compound & system & functional & remark & total EI cross section (12 eV) [Å²] & total EI cross section (15 eV) [Å²] & total EI cross section (20 eV) [Å²] & total EI cross section (30 eV) [Å²] & total EI cross section (50 eV) [Å²] & total EI cross section (70 eV) [Å²] \\
\hline
gaseous AlH2(NCO) & name: dihydrido(isocyanato)aluminium & binary-encounter-Bethe (BEB) theory on Hartree-Fock orbitals with an ωB97M-V threshold & not checked against measurements & 0.137 & 0.843 & 2.42 & 4.93 & 6.99 & 7.51 \\
gaseous C2H2 & name: acetylene & binary-encounter-Bethe (BEB) theory on Hartree-Fock orbitals with an ωB97M-V threshold & not checked against measurements & 0.146 & 0.783 & 1.67 & 3.06 & 4.21 & 4.44 \\
gaseous SiH3Cl & name: chlorosilane & binary-encounter-Bethe (BEB) theory on Hartree-Fock orbitals with an ωB97M-V threshold & not checked against measurements & 0.0841 & 0.882 & 2.83 & 5.42 & 7.25 & 7.46 \\
gaseous ZrH3Cl & name: chlorotrihydridozirconium & binary-encounter-Bethe (BEB) theory on Hartree-Fock orbitals with an ωB97M-V threshold & not checked against measurements; Hartree-Fock's electronic state may differ from DFT's & 0.228 & 1.61 & 4.11 & 6.93 & 8.77 & 8.99 \\